Computed values

| Compound | Symmetry | Case | Functional | Remark | a_iso(⁶⁷Zn) [MHz] | Zn-67 anisotropic HFCC A_dip (A∥ = A_iso + 2A_dip) [MHz] |
|---|---|---|---|---|---|---|
| zinc monoxide | - | zinc–oxygen divacancy, charge +1, spin 1/2, about C1 symmetry, nucleus: Zn with 4 O at 1.93 to 2.00 Å, 2.0 Å from the atom with the most spin, the higher in isotropic coupling's size of 2 such | PBEsol on HSE06 geometries | the isotropic part lacks core polarization | -13.0 | 2.51 |
| InGaZnO4 | P2/m | Zn on Ga's site, Ga and Zn ordered in rows, charge 0, spin 1/2, about Cs symmetry, nucleus: Zn with 5 O at 1.96 to 2.17 Å, 2.07 Å from the atom with the most spin, mean of 2 alike | HSE06 | the isotropic part lacks core polarization | -11.3 | -0.57 |
| sapphire (aluminum(III) oxide) | - | Zn substitutional on Al, charge +1, spin 1, about C3 symmetry, nucleus: Zn with 6 O at 1.93 to 2.08 Å, part of the defect, 2.08 Å from the atom with the most spin | PBEsol on HSE06 geometries | the isotropic part lacks core polarization | -27.6 | -0.41 |
| c-diindium trioxide | - | Zn substitutional on In, charge +1, spin 1, on the In site with 6 O at a mean 2.19 Å, about C2 symmetry, nucleus: Zn with 4 O at 1.97 to 2.11 Å, part of the defect, 2.6 Å from the atom with the most spin | PBEsol on HSE06 geometries | a lower, rearranged state exists; the isotropic part lacks core polarization | -14.3 | -1.50 |
| α-quartz silicon(IV) oxide | P3_221, No. 154 | Zn substitutional on Si, charge -1, spin 1/2, about C2 symmetry, nucleus: Zn with 4 O at 1.84 to 1.86 Å, part of the defect, 1.84 Å from the atom with the most spin | r2SCAN on HSE06 geometries | the isotropic part lacks core polarization | -47.5 | -18.1 |
| elemental silicon | - | substitutional Zn atom neighboring a substitutional Zn atom, charge 0, spin 1, about D3d symmetry, nucleus: Zn with 3 Si at 2.38 Å and 1 Zn at 2.80 Å, part of the defect, 2.38 Å from the atom with the most spin, mean of 2 alike | DD-PBE0 on HSE06 geometries | the ground state is unsure; probably depends on the cell's size; the isotropic part lacks core polarization | -11.1 | -2.84 |